MoCp(CO)2(NO) adsorbed on Mo(110) precovered with 11.4 H per nm², 1.75 nm² cell / rev-vdW-DF2 (remark: an adsorbed state may be short-lived) / shortest bond from adsorbate Mo to surface Mo 2.79 Å / shortest bond from adsorbate C to surface Mo 2.22 Å / shortest bond from adsorbate O to surface Mo 2.09 Å / shortest bond from adsorbate N to surface Mo 2.10 Å / longest Mo-C bond length within the adsorbate 2.35 Å / C-C bond length within the adsorbate 1.43 Å
Mo(HBr)NBr2/β-Mo2N(001) (mixed Mo/N termination) / rev-vdW-DF2 (remark: a bond is so stretched that an adsorbate may be little more than its pieces; some starts fell apart, so it may be short-lived) / shortest bond from adsorbate Mo to surface Mo 2.71 Å / shortest bond from adsorbate Br to surface Mo 2.66 Å / shortest bond from adsorbate N to surface Mo 2.06 Å / Br-H bond length within the adsorbate 1.52 Å / longest Mo-Br bond length within the adsorbate 2.62 Å / Mo-N bond length within the adsorbate 1.72 Å